{"compound": "Mg3Rh4Al", "space_group": "Im-3m", "method": "DFT-PBEsol", "bulk modulus [GPa]": 150}
{"compound": "Cd₃Ga₂As₂Se₂S", "space_group": "Pmn2₁, #31", "method": "DFT-r2SCAN", "bulk modulus [GPa]": 60}
{"compound": "Tl₂Sn₂TeS₄", "space_group": "C2/c, #15", "method": "r²SCAN+rVV10", "bulk modulus [GPa]": 33}
{"compound": "Sr3NbO5", "space_group": "P4/mmm", "method": "r²SCAN+rVV10", "bulk modulus [GPa]": 130}
{"compound": "Na2WMoO6", "space_group": "Fm-3m", "method": "DFT-r2SCAN", "bulk modulus [GPa]": 220}
{"compound": "9R-BaRuO₃", "space_group": "R3̄m, #166", "method": "DFT-r2SCAN", "bulk modulus [GPa]": 120}
{"compound": "MnTiGeO₅", "space_group": "P1̄, #2", "method": "r²SCAN+U", "bulk modulus [GPa]": 136}
{"compound": "InBi3", "space_group": "Im-3m", "method": "r²SCAN+rVV10", "bulk modulus [GPa]": 52}
{"compound": "ordered BeTe₀.₈Se₀.₂", "space_group": "Imm2, #44", "method": "r²SCAN+rVV10", "bulk modulus [GPa]": 64}
{"compound": "GaAlO₃", "space_group": "R3̄, #148", "method": "DFT-r2SCAN", "bulk modulus [GPa]": 245}
{"compound": "ordered Hf₁.₅Zr₀.₅NbAl", "space_group": "Pmmm, #47", "method": "DFT-r2SCAN", "bulk modulus [GPa]": 124}
{"compound": "orthorhombic LaScO₃", "method": "DFT-r2SCAN", "bulk modulus [GPa]": 167}
{"compound": "SiOF₆", "space_group": "Cm, #8", "method": "r²SCAN+rVV10", "bulk modulus [GPa]": 10}
{"compound": "La2BiV3O12", "space_group": "C2/c", "method": "DFT-r2SCAN", "bulk modulus [GPa]": 114}
{"compound": "Zn₂AuInTe₄", "space_group": "Pmn2₁, #31", "method": "DFT-r2SCAN", "bulk modulus [GPa]": 49}
{"compound": "Cs₅SnBi₂P", "space_group": "P2₁/c, #14", "method": "r²SCAN+rVV10", "bulk modulus [GPa]": 14}